Simulation summary

crystal & symmetry & system & functional & remark & result \\
\hline
bare Mo(110) & - & full inhibitor layer of 1-hexyne (bound by BuCCH → C6H9* + ½ H2), 1.54 nm² cell, 5.9 molecules per nm² & r²SCAN+rVV10 & - & work function 3.49 eV \\
overlayer of CH on Si-terminated MnP-type RhSi(011) (axes b < a < c) & - & supercell area of 1.58 nm² & rev-vdW-DF2 & - & surface work function at 0.6 adsorbates/nm² 4.73 eV; average Bader charge per adsorbate at a coverage of 0.6 nm⁻² -1.29 e \\
Ir & #225 & free-standing 1.09 nm thick (110) film, number of atomic layers N = 8 & PBEsol on rescaled r²SCAN geometries & this method missed its lab check on elements' work functions & work function 4.95 eV \\
initially clean (100) surface of cubic TaN after 1.3 N per nm² were each replaced by 3 F & - & 0.77 nm² supercell & rev-vdW-DF2//r²SCAN+rVV10 & r2SCAN+rVV10's magnetism here may be an artefact; the starting surface has a lower form & work function 4.75 eV; modification-induced work function change, ΔΦ 1.23 eV \\
one Pd atom on free-standing graphene with a six-atom hole (one ring) whose 6 rim atoms are replaced by N & - & where it lands, in a periodic sheet of 66 atoms & r²SCAN+rVV10 & - & work function on the side with the atom 4.07 eV \\
an adlayer of Cp on Al/Co-terminated CoAl(110) & - & 1.6 nm² cell & rev-vdW-DF2 & a forced packing, past saturation & surface work function at 5.0 adsorbates/nm² 4.45 eV; average Bader charge per adsorbate at a coverage of 5.0 nm⁻² -0.64 e \\
one Rh adatom on free-standing graphene containing a V3 triple vacancy & - & initial adsorption site, periodic layer of 69 atoms per supercell & r²SCAN+rVV10 & - & work function on the side with the atom 4.68 eV \\
Al(100) surface carrying 9.4 adsorbed oxygen atoms per nm², with no termination before adsorption & - & 1.27 nm² supercell & rev-vdW-DF2//r²SCAN+rVV10 & a rebuilt layer, which a real surface needn't reach; r2SCAN+rVV10 missed its lab check on level shifts & work function 3.99 eV; modification-induced work function change, ΔΦ -0.45 eV \\
NbSi2 & #180 & free-standing 0.66 nm thick (0001) film, number of atomic layers N = 3 & RPBE on rescaled r²SCAN geometries & this method missed its lab check on elements' work functions & work function 3.91 eV \\
Pd2Si & P-62m & free-standing 0.19 nm thick (0001) film, 1 atomic layer, both faces Pd/Si-terminated and cut 1.75 Å above the next Pd/Si layer & RPBE on rescaled r²SCAN geometries & this method missed its lab check on elements' work functions & work function 4.63 eV \\
Ag & #225 & free-standing 0.78 nm diameter [110] nanowire, 8 atoms per unit cell & PBEsol on rescaled r²SCAN geometries & this method missed its lab check on elements' work functions & work function 4.46 eV \\
an adlayer of CN on Al-terminated θ-CuAl2(001) & - & 1.46 nm² cell & rev-vdW-DF2 & the surface itself rearranges; lies above a mixture of thinner and denser layers in rev-vdW-DF2 & surface work function at 5.5 adsorbates/nm² 4.87 eV; surface work function at 8.2 adsorbates/nm² 4.98 eV; average Bader charge per adsorbate at a coverage of 8.2 nm⁻² -1.83 e \\